Calculated properties

Formula; Symmetry; Theory; Formation enthalpy [eV per atom]
ScCuGa; P-62m; DFT (r2SCAN); -0.53
SrTmInBr6; P-31c; r²SCAN+rVV10; -1.88
C8H8CuN2O6; P21/c; r²SCAN+rVV10; -0.47
ScRuGa; P-62m; DFT (r2SCAN); -0.67
Er3Si3O10F; P21/c; DFT (r2SCAN); -3.60
BaCaPt2; P-6m2; DFT (r2SCAN); -0.87
LiH3F4; R-3c; DFT (r2SCAN); -2.05
Cs2Au2GeS4; Fddd; r²SCAN+rVV10; -0.83
Li5IrO6; C2/m; DFT (r2SCAN); -1.67
Cs5HI4; I4; r²SCAN+rVV10; -1.44
Li3Ni(PO4)2; C2/m; r²SCAN+U; -2.28
Y5AuGa2; I4/mcm; DFT (r2SCAN); -0.64
Pd6AuGa2; Fmmm; DFT (r2SCAN); -0.41
PuRuSi; Pnma; DFT (r2SCAN); -0.72
La7C3I10; P-1; r²SCAN+rVV10; -1.46
Ag8Si; I4/mmm; DFT (r2SCAN); 0.10
RbTl3Cl4; Cmmm; r²SCAN+rVV10; -1.45
RbCrF6; R-3; r²SCAN+U; -2.62
Sr3Ag2In; P4/mmm; DFT (r2SCAN); -0.33
Hf3CoAl3Ge2; P-62m; DFT (r2SCAN); -0.59
La8ZnGa2; C2/m; DFT (r2SCAN); -0.32
K5Mo4O14F; C2/c; DFT (r2SCAN); -2.31
Ca2MgPd2Ga5; P4/mbm; DFT (r2SCAN); -0.54
Ag2MnSnBr6; R-3; r²SCAN+U+rVV10; -0.76